Computed values

With DFT (r2SCAN), we obtain for a C-on-Si antisite (C_Si) in 3C-silicon carbide (F4̄3m, cubic) (3C polytype, charge 0, Td symmetry, atom: the defect's C, with 4 C as neighbours) an on-site force constant along the stiffest axis (all other atoms fixed) of 21.0 eV/Å², a self-force constant along the middle principal axis with the rest of the lattice frozen of 20.9 eV/Å² and a lowest eigenvalue of the single-atom Hessian (all other atoms frozen) of 20.6 eV/Å². With DFT (r2SCAN), we obtain for O-site F (F_O) in bixbyite indium oxide (Ia3̄, cubic) (charge +1, C1 symmetry, atom: the defect's F, with 4 In and 2 O as neighbours) an on-site force constant along the stiffest axis (all other atoms fixed) of 9.48 eV/Å², a self-force constant along the middle principal axis with the rest of the lattice frozen of 4.62 eV/Å² and a lowest eigenvalue of the single-atom Hessian (all other atoms frozen) of 3.72 eV/Å². With DFT (r2SCAN), we obtain for the H-Ag pair (Hᵢ–Ag_Zn) in ZnO (zinc oxide) (charge 0, Cs symmetry, atom: the defect's H, with 1 O and 1 Ag as neighbours) an on-site force constant along the stiffest axis (all other atoms fixed) of 39.8 eV/Å², a self-force constant along the middle principal axis with the rest of the lattice frozen of 1.84 eV/Å², a lowest eigenvalue of the single-atom Hessian (all other atoms frozen) of 1.78 eV/Å² and a harmonic zero-point energy difference (H minus D) of 83 meV. With DFT (r2SCAN), we obtain for interstitial Si (Siᵢ) in zinc-blende Si₀.₅Ge₀.₅ (F4̄3m, cubic) (an ordered alloy, charge +2, Td symmetry, atom: the defect's Si, with 4 Si and 6 Ge as neighbours) (remark: further local modes may be missing) an on-site force constant along the stiffest axis (all other atoms fixed) of 5.67 eV/Å², a self-force constant along the middle principal axis with the rest of the lattice frozen of 5.63 eV/Å² and a lowest eigenvalue of the single-atom Hessian (all other atoms frozen) of 5.58 eV/Å². With DFT (r2SCAN), we obtain for the Y-C pair (Y_Hf–C_O) in monoclinic hafnium oxide (P2₁/c, monoclinic) (charge +3, at a 3-fold site of O, C1 symmetry, atom: the defect's C, with 2 O, 1 Hf and 1 Y as neighbours) an on-site force constant along the stiffest axis (all other atoms fixed) of 58.2 eV/Å², a self-force constant along the middle principal axis with the rest of the lattice frozen of 45.7 eV/Å² and a lowest eigenvalue of the single-atom Hessian (all other atoms frozen) of 4.81 eV/Å². Calculations on the vacancy-Si pair (Va_N–Si_N) in beta-silicon nitride (charge +2, C1 symmetry, atom: the defect's Si, with 1 N and 3 Si as neighbours) with DFT (r2SCAN) yield an on-site force constant along the stiffest axis (all other atoms fixed) of 30.9 eV/Å², a self-force constant along the middle principal axis with the rest of the lattice frozen of 29.9 eV/Å² and a lowest eigenvalue of the single-atom Hessian (all other atoms frozen) of 13.7 eV/Å². Calculations on C on O's site next to C on Si's site in alpha-quartz SiO2 (P3221) (charge +2, C1 symmetry, atom: the other of the defect's two C, with 1 O, 1 C and 1 Si as neighbours) with DFT (r2SCAN) yield an on-site force constant along the stiffest axis (all other atoms fixed) of 65.1 eV/Å², a self-force constant along the middle principal axis with the rest of the lattice frozen of 31.7 eV/Å² and a lowest eigenvalue of the single-atom Hessian (all other atoms frozen) of 15.8 eV/Å². With DFT (r2SCAN), we obtain for the Si-C pair (Si_Al–C_Al) in corundum (alumina) (charge 0, C3 symmetry, atom: the defect's C, with 3 O and 1 Al as neighbours) an on-site force constant along the stiffest axis (all other atoms fixed) of 34.0 eV/Å², a self-force constant along the middle principal axis with the rest of the lattice frozen of 22.7 eV/Å² and a lowest eigenvalue of the single-atom Hessian (all other atoms frozen) of 22.5 eV/Å².